DFT results

Sc₂Ga₃Al (Fmmm) | DFT-r2SCAN | reflectance (450 nm): 55 % | reflectance (550 nm): 51 % | reflectance (633 nm): 55 % | reflectance (650 nm): 55 %
BaInMoF₆ (P3̄) | r²SCAN+U | bulk modulus: 30 GPa
CaCr2O4 (Pnma) | r²SCAN+U | elastic constant (C11): 338 GPa | elastic constant (C12): 92.3 GPa | elastic constant (C13): 120 GPa | elastic constant (C22): 377 GPa | elastic constant (C23): 121 GPa | elastic constant (C33): 366 GPa
Li₂MnWO₆ (R3) | r²SCAN+U | electron density of states mass: 1.4 m_e | effective density of conduction states at 300 K: 4e+19 per cm³ | distance to the next conduction band of its spin: 0.20 eV | hole mass: 6.1 m_e | hole density of states mass: 12 m_e | effective density of valence states at 300 K: 1.1e+21 per cm³
CsH3Se2O8 (P21/c) | DFT-r2SCAN | elastic constant (C11): 24.1 GPa | elastic constant (C12): 9.2 GPa | elastic constant (C13): 5.2 GPa | elastic constant (C22): 32.1 GPa | elastic constant (C23): 8.1 GPa | elastic constant (C33): 27.4 GPa
Sr₄CaFe₅O₁₅ (P4/m) | r²SCAN+U | nearest neighbours (Fe–O): 1.90 Å | nearest neighbours (Ca–O): 2.67 Å | nearest neighbours (Sr–O): 2.70 Å
Ag₃GeO₄ (P4̄3n) | DFT-r2SCAN | electrons per atom (filled shells, Ag 4d): 9.7 | band centre from the Fermi level (filled shells, Ag 4d): -2.81 eV | electrons per atom (filled shells, Ge 4s): 0.5 | band centre from the Fermi level (filled shells, Ge 4s): -8.07 eV | electrons per atom (filled shells, Ge 4p): 1.0 | band centre from the Fermi level (filled shells, Ge 4p): -5.22 eV
VMnIrAl (F4̄3m) | DFT-HSE06 | calculated least direct gap: 0.98 eV | calculated band gap with spin-orbit coupling: 0.49 eV | calculated least direct gap with spin-orbit coupling: 0.92 eV
ZnInGa₅ (P4/mmm) | DFT-r2SCAN | colour CIELAB (L*): 96 | colour CIELAB (a*): -1 | colour CIELAB (b*): 0.00 | colour CIELAB (C*): 1
CsGaBiH (P3m1) | DFT-HSE06 | calculated band gap: 0.34 eV
BaNiIrAs2 (I-4m2) | DFT-r2SCAN | mean Bader charge (Ba): 1.28 e | mean Bader charge (Ni): 0.19 e | mean Bader charge (Ir): -0.56 e | mean Bader charge (As): -0.46 e
YRh₂Cu₃ (P6/mmm) | DFT-r2SCAN | field gradient Vzz (Y): 10.5 ×10²¹ V/m² | field gradient's asymmetry (Y): 0.00 | field gradient Vzz (Rh): -6.47 ×10²¹ V/m² | field gradient's asymmetry (Rh): 0.00 | field gradient Vzz (Cu): 4.47 ×10²¹ V/m² | field gradient's asymmetry (Cu): 0.24